Calculated properties

1. Na3PaF8 in I4/mmm: r2SCAN mean on site force constant (Na) 47 N/m, mean on site force constant (Pa) 561 N/m, mean on site force constant (F) 104 N/m
2. 12R-Cs2NaAlF6: r2SCAN mean on site force constant (Cs) 46 N/m, mean on site force constant (Na) 60 N/m, mean on site force constant (Al) 375 N/m, mean on site force constant (F) 112 N/m
3. K2SrCeSe4 in P2/m: r2SCAN+rVV10 mean on site force constant (K) 34 N/m, mean on site force constant (Sr) 86 N/m, mean on site force constant (Ce) 147 N/m, mean on site force constant (Se) 73 N/m
4. AgBi5Se8 in F-43m: r2SCAN+rVV10 mean on site force constant (Ag) 35 N/m, mean on site force constant (Bi) 88 N/m, mean on site force constant (Se) 72 N/m
5. MgZrWO6 in P42nm: r2SCAN mean on site force constant (Mg) 144 N/m, mean on site force constant (Zr) 323 N/m, mean on site force constant (W) 592 N/m, mean on site force constant (O) 228 N/m
6. ZnNbO3F in C2/m: r2SCAN mean on site force constant (Zn) 161 N/m, mean on site force constant (Nb) 616 N/m, mean on site force constant (O) 246 N/m, mean on site force constant (F) 107 N/m
7. MnZrS3 in P21/m: r2SCAN mean on site force constant (Mn) 73 N/m, mean on site force constant (Zr) 185 N/m, mean on site force constant (S) 127 N/m
8. B2 ScCd in Pm-3m: r2SCAN mean on site force constant (Sc) 83 N/m, mean on site force constant (Cd) 62 N/m
9. Cs3OBr in P63/mmc: r2SCAN+rVV10 mean on site force constant (Cs) 40 N/m, mean on site force constant (O) 57 N/m, mean on site force constant (Br) 15 N/m
10. LaScF6 in Fm-3m: r2SCAN mean on site force constant (La) 228 N/m, mean on site force constant (Sc) 319 N/m, mean on site force constant (F) 91 N/m
11. Nb2Co2GaBi in I-42d: r2SCAN mean on site force constant (Nb) 211 N/m, mean on site force constant (Co) 197 N/m, mean on site force constant (Ga) 143 N/m, mean on site force constant (Bi) 231 N/m
12. SrSnSiO5 in C2/c: r2SCAN mean on site force constant (Sr) 137 N/m, mean on site force constant (Sn) 454 N/m, mean on site force constant (Si) 680 N/m, mean on site force constant (O) 272 N/m
13. Rb3Sn2(SO4)2Cl3 in C2/m: r2SCAN mean on site force constant (Rb) 31 N/m, mean on site force constant (Sn) 121 N/m, mean on site force constant (S) 1214 N/m, mean on site force constant (Cl) 41 N/m, mean on site force constant (O) 347 N/m
14. beta-AuSe: r2SCAN+rVV10 mean on site force constant (Au) 152 N/m, mean on site force constant (Se) 154 N/m
15. ordered W0.5Mo0.5Te0.5Se0.5S in P3m1: r2SCAN+rVV10 mean on site force constant (W) 342 N/m, mean on site force constant (Mo) 355 N/m, mean on site force constant (Te) 201 N/m, mean on site force constant (Se) 192 N/m, mean on site force constant (S) 196 N/m
16. SrAu2Al2 in P4/nmm: r2SCAN mean on site force constant (Sr) 69 N/m, mean on site force constant (Au) 85 N/m, mean on site force constant (Al) 92 N/m
17. HoNi4P2 in P42/mnm: r2SCAN mean on site force constant (Ho) 167 N/m, mean on site force constant (Ni) 133 N/m, mean on site force constant (P) 192 N/m
18. Cu3Sn in P63/mmc: r2SCAN mean on site force constant (Cu) 76 N/m, mean on site force constant (Sn) 126 N/m
19. TbMoB4 in Pbam: r2SCAN mean on site force constant (Tb) 209 N/m, mean on site force constant (Mo) 391 N/m, mean on site force constant (B) 247 N/m
20. ordered Ga0.125Al0.875N in Cm: r2SCAN mean on site force constant (Ga) 320 N/m, mean on site force constant (Al) 350 N/m, mean on site force constant (N) 343 N/m
21. BaPdO2 in Cmcm: r2SCAN mean on site force constant (Ba) 103 N/m, mean on site force constant (Pd) 325 N/m, mean on site force constant (O) 166 N/m
22. Ag2Sc2HfS6 in P-31m: r2SCAN mean on site force constant (Ag) 25 N/m, mean on site force constant (Sc) 136 N/m, mean on site force constant (Hf) 168 N/m, mean on site force constant (S) 118 N/m
23. Heusler Co2HfAl: r2SCAN mean on site force constant (Co) 152 N/m, mean on site force constant (Hf) 247 N/m, mean on site force constant (Al) 143 N/m
24. LiGdCl4 in I41/a: r2SCAN mean on site force constant (Li) 38 N/m, mean on site force constant (Gd) 125 N/m, mean on site force constant (Cl) 67 N/m